compound & space group & system & theory & remark & result \\
\hline
4H-SiC & P63mc & La on Si's site, 4H polytype, quasi-cubic (k) Si site, charge -1, no free-carrier scattering, 1e20 defects/cm³ & r²SCAN + T-matrix and Boltzmann transport & this method missed its lab check on dopants that give free carriers & mean phonon-defect scattering rate from the mass change alone (2 THz) 1.5 ns⁻¹; mean phonon-defect scattering rate from the mass change alone (3 THz) 13 ns⁻¹; mean phonon-defect scattering rate from the mass change alone (4 THz) 120 ns⁻¹; mean phonon-defect scattering rate from the mass change alone (6 THz) 240 ns⁻¹; mean phonon-defect scattering rate from the mass change alone (8 THz) 70 ns⁻¹; mean phonon-defect scattering rate from the mass change alone (12 THz) 65 ns⁻¹ \\
zinc-blende gallium arsenide & - & Ge atom occupying an As lattice site, net charge -1 per defect, number density 1 x 10^20/cm^3, scattering by free charge carriers excluded & PBEsol (partly with r²SCAN force constants) + T-matrix and Boltzmann transport & the same calculation in r2SCAN missed its lab check on dopants that give free carriers; the change in the bonds probably reaches beyond the atoms calculated & mean phonon-defect scattering rate from the mass change alone (0.5 THz) 1.5e-05 ns⁻¹; mean phonon-defect scattering rate from the mass change alone (1 THz) 0.00029 ns⁻¹; mean phonon-defect scattering rate from the mass change alone (1.5 THz) 0.0026 ns⁻¹; mean phonon-defect scattering rate from the mass change alone (2 THz) 0.018 ns⁻¹; mean phonon-defect scattering rate from the mass change alone (3 THz) 0.024 ns⁻¹; mean phonon-defect scattering rate from the mass change alone (4 THz) 0.0096 ns⁻¹ \\
cubic diamond (carbon) & - & substitutional Sc atom, net charge -1 per defect, number density 1 x 10^20/cm^3, scattering by free charge carriers excluded & HSE06 (partly with r²SCAN force constants) + T-matrix and Boltzmann transport & the same calculation in r2SCAN missed its lab check on dopants that give free carriers; from a small supercell, whose images affect the defect strongly & mean phonon-defect scattering rate from the mass change alone (4 THz) 0.36 ns⁻¹; mean phonon-defect scattering rate from the mass change alone (6 THz) 2.4 ns⁻¹; mean phonon-defect scattering rate from the mass change alone (8 THz) 12 ns⁻¹; mean phonon-defect scattering rate from the mass change alone (12 THz) 240 ns⁻¹; mean phonon-defect scattering rate from the mass change alone (16 THz) 120 ns⁻¹; mean phonon-defect scattering rate from the mass change alone (24 THz) 71 ns⁻¹ \\
zinc-blende Ge$_{0.5}$Si$_{0.5}$ & - & Pd atom occupying a Ge lattice site, ordered approximant, 1×10²⁶ neutral defects/m³ & PBEsol (partly with r²SCAN force constants) + T-matrix and Boltzmann transport & the same calculation in r2SCAN missed its lab check; rough, as its electronic state depends on the k-points; the real, disordered material conducts heat much less well; the force constants are rough & mean phonon-defect scattering rate from the mass change alone (0.5 THz) 0.0027 ns⁻¹; mean phonon-defect scattering rate from the mass change alone (1 THz) 0.050 ns⁻¹; mean phonon-defect scattering rate from the mass change alone (1.5 THz) 0.37 ns⁻¹; mean phonon-defect scattering rate from the mass change alone (2 THz) 3.1 ns⁻¹; mean phonon-defect scattering rate from the mass change alone (3 THz) 15 ns⁻¹; mean phonon-defect scattering rate from the mass change alone (4 THz) 11 ns⁻¹ \\
diamond cubic silicon & Fd$\bar{3}$m, #227 & substitutional O atom, uncharged, O shifted off its lattice site, akin to an interstitial next to a vacancy, 1E20 defects per cm³ & PBEsol (partly with r²SCAN force constants) + T-matrix and Boltzmann transport & the same calculation in r2SCAN missed its lab check; from a small supercell, whose images affect the defect strongly & mean phonon-defect scattering rate from the mass change alone (1 THz) 0.0059 ns⁻¹; mean phonon-defect scattering rate from the mass change alone (1.5 THz) 0.031 ns⁻¹; mean phonon-defect scattering rate from the mass change alone (2 THz) 0.11 ns⁻¹; mean phonon-defect scattering rate from the mass change alone (3 THz) 1.1 ns⁻¹; mean phonon-defect scattering rate from the mass change alone (4 THz) 6.2 ns⁻¹; mean phonon-defect scattering rate from the mass change alone (6 THz) 16 ns⁻¹ \\
ZnInGaO$_4$ (indium gallium zinc oxide) & R3m, #160 & Sb atom occupying an In lattice site, ordered structure, +2 charge state, defect concentration 1×10²⁰ cm⁻³, electron-phonon scattering neglected & r²SCAN + T-matrix and Boltzmann transport & this method missed its lab check on dopants that give free carriers; the real, disordered material conducts heat much less well & mean phonon-defect scattering rate from the mass change alone (0.5 THz) 5.7e-05 ns⁻¹; mean phonon-defect scattering rate from the mass change alone (1 THz) 0.00090 ns⁻¹; mean phonon-defect scattering rate from the mass change alone (1.5 THz) 0.0054 ns⁻¹; mean phonon-defect scattering rate from the mass change alone (2 THz) 0.019 ns⁻¹; mean phonon-defect scattering rate from the mass change alone (3 THz) 1.3 ns⁻¹; mean phonon-defect scattering rate from the mass change alone (4 THz) 0.46 ns⁻¹ \\
monoclinic gallium oxide & - & Fe atom occupying a Ga lattice site, octahedral Ga site, neutral charge state with 5 unpaired electrons, defect concentration 1×10²⁰ cm⁻³ & HSE06 (partly with r²SCAN force constants) + T-matrix and Boltzmann transport & the same calculation in r2SCAN missed its lab check; leaves out scattering by the defect's spin or reorientation; the change in the bonds probably reaches beyond the atoms calculated; the longest shear waves are probably too slow & mean phonon-defect scattering rate from the mass change alone (1 THz) 0.0031 ns⁻¹ \\
wurtzite zinc oxide & - & Ga atom occupying a Zn lattice site, net charge +1 per defect, number density 1 x 10^20/cm^3, scattering by free charge carriers excluded & HSE06 (partly with r²SCAN force constants) + T-matrix and Boltzmann transport & the same calculation in r2SCAN missed its lab check on dopants that give free carriers; the longest shear waves are probably too slow & mean phonon-defect scattering rate from the mass change alone (0.5 THz) 4.8e-05 ns⁻¹; mean phonon-defect scattering rate from the mass change alone (1 THz) 0.00074 ns⁻¹ \\
cubic aluminum arsenide & - & F atom occupying an As lattice site, uncharged, F shifted off its lattice site, akin to an interstitial next to a vacancy, 1E20 defects per cm³ & r²SCAN + T-matrix and Boltzmann transport & this method missed its lab check & mean phonon-defect scattering rate from the mass change alone (0.5 THz) 0.0085 ns⁻¹; mean phonon-defect scattering rate from the mass change alone (1 THz) 0.14 ns⁻¹; mean phonon-defect scattering rate from the mass change alone (1.5 THz) 0.73 ns⁻¹; mean phonon-defect scattering rate from the mass change alone (2 THz) 2.5 ns⁻¹; mean phonon-defect scattering rate from the mass change alone (3 THz) 18 ns⁻¹; mean phonon-defect scattering rate from the mass change alone (4 THz) 55 ns⁻¹ \\
w-aluminum nitride & - & Ni atom occupying an Al lattice site, charge q = 0, 2S = 3, n$_{def}$ = 1×10²⁰ cm⁻³ & PBEsol (partly with r²SCAN force constants) + T-matrix and Boltzmann transport & the same calculation in r2SCAN missed its lab check; leaves out scattering by the defect's spin or reorientation & mean phonon-defect scattering rate from the mass change alone (2 THz) 0.21 ns⁻¹; mean phonon-defect scattering rate from the mass change alone (3 THz) 1.3 ns⁻¹; mean phonon-defect scattering rate from the mass change alone (4 THz) 6.0 ns⁻¹; mean phonon-defect scattering rate from the mass change alone (6 THz) 86 ns⁻¹; mean phonon-defect scattering rate from the mass change alone (8 THz) 50 ns⁻¹; mean phonon-defect scattering rate from the mass change alone (12 THz) 40 ns⁻¹ \\